DFT results

| Compound | System | Functional | Remark | Result | observed |
|---|---|---|---|---|---|
| Cd in Mo at 500 K | - | DFT (r2SCAN) | - | free energy of segregation to grain boundaries -1.080 eV; segregation energy at the deepest site -1.272 eV; volume added per dissolved atom 3.025 Å³ | - |
| TaB2(0001) [P6/mmm] on LaGaO3(110) [Pnma] | - | r2SCAN+rVV10 | this method failed a lab check: work of separation | work of separation 2.51 J/m² | - |
| Pd2Si/AlN(000-1) Schottky junction | - | DFT (r2SCAN) | - | interface energy 2.19 J/m² | - |
| Ho(0001) [P6_3/mmc] on SrSe(100) [Fm-3m] | - | r2SCAN+rVV10 with HSE06 band edges | this method failed a lab check: a barrier's change between two metals on one substrate; 4f levels left out | electron barrier 0.14 eV; hole barrier 2.80 eV | - |
| Ti4P3/AlGaN2(0001) Schottky junction | - | r2SCAN with HSE06 band edges | this method failed its lab check | electron barrier 1.13 eV; hole barrier 3.05 eV | - |
| Ni3Sn4/GaN(0001) Schottky junction | - | DFT (r2SCAN) | - | interface energy 1.39 J/m² | - |
| PdSi/Ga2AsSb(110) Schottky junction | - | DFT (r2SCAN) | - | interface energy 0.58 J/m² | - |
| ML ZrS2 contacted by NiSi2(110) | - | r2SCAN+rVV10 | - | unrelaxed work of separation 0.409 J/m²; spacing 3.047 Å; work function of the contact 4.788 eV; change of vacuum level on adding the sheet 0.562 eV | - |
| TaV2 on ZnO(10-10) | - | DFT (r2SCAN) | - | interface energy -0.31 J/m² | - |
| Ta3Al2C(100) [P4_132] on ScNi2(100) [Fd-3m] | - | r2SCAN+rVV10 | - | work of separation 4.48 J/m²; shortest distance across 2.03 Å; contact potential -0.02 eV | - |
| I-42d ZnGeAs2(110) on I-42d CuAlSe2(110) | - | r2SCAN+rVV10 with HSE06 band edges | not checked against measurements | valence offset (film less substrate) 0.84 eV; conduction offset (film less substrate) -0.45 eV | - |
| F-43m SiC(110) on F-43m GaN(110) | - | r2SCAN+rVV10 with HSE06 band edges | this method missed its lab check | conduction offset (film less substrate) -0.15 eV | the interface of SiC with GaN: conduction band offset 0.62 eV (in size, on 6H-SiC, type-II) |
| RbNdS2(0001) [R-3m] on InN(0001)A [P6_3mc] | - | r2SCAN+rVV10 | - | work of separation 0.41 J/m²; shortest distance across 2.79 Å; interface dipole -2.41 eV | - |
| Ru(10-10) [P6_3/mmc] on AuSn(10-10) [P6_3/mmc] | - | r2SCAN+rVV10 | - | work of separation 3.16 J/m²; shortest distance across 2.71 Å; contact potential 0.43 eV | - |
| Sc3RuC4/diamond(001) Schottky junction | - | DFT (r2SCAN) | - | interface energy 3.41 J/m² | - |
| B6P(01-12) [R-3m] covered by InGaN2(100) [Pmc2_1] [wurtzite (11-20)] | - | r2SCAN+rVV10 with HSE06 band edges | - | valence offset (film less substrate) -0.50 eV; conduction offset (film less substrate) -2.11 eV | - |
| SnSe2/HfSe3 vdW heterojunction | - | HSE06 with r2SCAN's spin-orbit shift | - | theoretical lower sheet's gap 1.053 eV; theoretical upper sheet's gap 1.452 eV | - |
| TiAl(101)/B-terminated HfB2(0001) | - | r2SCAN+rVV10 | - | work of separation 5.30 J/m²; work of adhesion (at most twice the metal's surface energy) 4.09 J/m²; contact angle 0 degrees; spacing 1.85 Å | - |
| Mo3Si/F-terminated diamond(111) Schottky junction | - | r2SCAN with HSE06 band edges | this method failed its lab check | electron barrier 0.93 eV; hole barrier 4.36 eV | - |
| Y5Si3/Ge(001) Schottky junction | - | DFT (r2SCAN) | - | interface energy -0.56 J/m² | - |
| AlInN2(010) [Pmc2_1] [wurtzite (10-10)] on Al2O3(01-12) [R-3c] | - | r2SCAN+rVV10 | - | work of separation 1.27 J/m²; shortest distance across 2.02 Å; interface dipole -0.46 eV | - |
| Ca(111) [Fm-3m] on Li2CeN2(0001) [P-3m1] | - | r2SCAN+rVV10 | - | shortest distance across 3.27 Å; interface dipole 0.90 eV | - |
| Ac(111) [Fm-3m] on V2O5(001) [P2_1/m] | - | r2SCAN+rVV10 | - | shortest distance across 2.33 Å; interface dipole -4.09 eV | - |
| P in place of Si at the interface of NiSi2(111) on Si(111), type A | 1.95×10¹⁴ per cm² | DFT (r2SCAN) | a lone dopant may differ; an idealized interface; this method failed its lab check | segregation energy (from the interior of Si) -0.46 eV; segregation energy (from the interior of NiSi2) -0.78 eV; partition energy (inside NiSi2 less inside Si) 0.32 eV | - |
| ZrO2(001) [P4_2/nmc] on C(100) [Fd-3m] | - | r2SCAN+rVV10 | - | shortest distance across 1.43 Å; interface dipole -1.23 eV | - |
| a-Ca0.9Sc0.1O1.05 on 4H-SiC | - | dielectric-dependent PBE0 | a learned potential made the glass | theoretical insulator gap 4.971 eV | - |
| TaRh3/c-BN(001) Schottky junction | - | DFT (r2SCAN) | - | interface energy 4.22 J/m² | - |
| Cr(110) on LiNbO3(11−20) (lithium niobate structure) | - | r2SCAN+rVV10 with HSE06 band edges | - | electron barrier 0.82 eV | - |
| TiN/H-terminated diamond(110) Schottky junction | - | r2SCAN with HSE06 band edges | this method failed its lab check | electron barrier 4.44 eV; hole barrier 0.86 eV | - |
| AuPb2/c-BN(001) Schottky junction | - | r2SCAN with HSE06 band edges | this method failed its lab check | electron barrier 3.06 eV; hole barrier 2.72 eV | - |
| Pb2O3(10-2) [P2_1/c] covered by PbZrO3(011) [Pbam] | - | r2SCAN+rVV10 with HSE06 band edges | - | valence offset (film less substrate) 0.06 eV; conduction offset (film less substrate) 1.60 eV | - |
| ScNi on InAlAs2(110) | - | r2SCAN with HSE06 band edges | this method failed its lab check | electron barrier 0.15 eV; hole barrier 1.21 eV | - |